Computed values

compound	symmetry	case	functional	remark	result
indium antimonide	No. 216	glide on (111) with slip vector 1/2[1-10], shuffle set, 3% compressive strain normal to the slip plane, including work against the constant normal stress	PBEsol on r2SCAN geometries	not checked against measurements	unstable stacking fault energy γ_usf with in-plane relaxation also allowed 489 mJ/m²
cadmium telluride	No. 216	glide on (111) with slip vector 1/6[11-2], glide set, ε∥ = +2% (biaxial, in the slip plane, tension positive)	PBEsol on r2SCAN geometries	not checked against measurements	unstable stacking energy, atoms relaxed only perpendicular to the fault plane 499 mJ/m²; generalized stacking fault energy (GSFE) at the end of the slip path, relaxed only normal to the fault plane 15.5 mJ/m²
gallium phosphide	No. 216	glide on (111) with slip vector 1/2[1-10], shuffle set, p = 10×10²⁰ cm⁻³	LDA on r2SCAN geometries	not checked against measurements	unstable stacking fault energy γ_usf with in-plane relaxation also allowed 1279 mJ/m²
gallium arsenide	No. 216	glide on (111) with slip vector 1/2[1-10], on the shuffle plane, slip plane compressed equibiaxially by 2%	PBEsol on r2SCAN geometries	not checked against measurements	unstable stacking energy, atoms relaxed only perpendicular to the fault plane 1100 mJ/m²
cobalt disilicide	No. 225	glide on (111) with slip vector 1/2[1-10], glide-plane interlayer distance 1.57 Å, biaxially stretched by 2% parallel to the slip plane	PBEsol on r2SCAN geometries	not checked against measurements	unstable stacking energy, atoms relaxed only perpendicular to the fault plane 1618 mJ/m²
niobium carbide	No. 225	glide on (001) with slip vector 1/2[110]	PBEsol on r2SCAN geometries	not checked against measurements	unstable stacking energy, atoms relaxed only perpendicular to the fault plane 2398 mJ/m²
rhenium	No. 194	glide on (10-11) with slip vector 1/3[-12-10]	RPBE on r2SCAN geometries	not checked against measurements	unstable stacking fault energy γ_usf with in-plane relaxation also allowed 1150 mJ/m²
beryllium oxide	No. 186	glide on (0001) with slip vector 1/3[1-100], glide set, ε∥ = −2% (biaxial, in the slip plane, tension positive)	PBEsol on r2SCAN geometries	not checked against measurements	unstable stacking energy, atoms relaxed only perpendicular to the fault plane 1970 mJ/m²; generalized stacking fault energy (GSFE) at the end of the slip path, relaxed only normal to the fault plane 50.3 mJ/m²
zinc oxide	No. 186	glide on (0001) with slip vector 1/3[1-100], glide set, n-type, free carriers 10×10²⁰ /cm³	PBEsol on r2SCAN geometries	not checked against measurements	unstable stacking energy, atoms relaxed only perpendicular to the fault plane 948 mJ/m²; generalized stacking fault energy (GSFE) at the end of the slip path, relaxed only normal to the fault plane 44.4 mJ/m²
titanium nitride	No. 225	glide on (111) with slip vector 1/6[-1-12]	LDA on r2SCAN geometries	not checked against measurements	unstable stacking energy, atoms relaxed only perpendicular to the fault plane 1778 mJ/m²; generalized stacking fault energy (GSFE) at the end of the slip path, relaxed only normal to the fault plane 1096 mJ/m²
gallium antimonide	No. 216	glide on (001) with slip vector 1/2[110], d = 1.53 Å between the atomic planes on either side of the cut	r2SCAN	not checked against measurements	unstable stacking energy, atoms relaxed only perpendicular to the fault plane 1620 mJ/m²; fraction of the full slip at which the generalized stacking fault energy peaks, relaxed only along the normal 0.5; τ_max (relaxed only along the normal) 13.86 GPa
aluminum phosphide	No. 216	glide on (111) with slip vector 1/2[1-10], cut between bilayers, i.e. shuffle set	PBEsol on r2SCAN geometries	not checked against measurements	unstable stacking energy, atoms relaxed only perpendicular to the fault plane 1163 mJ/m²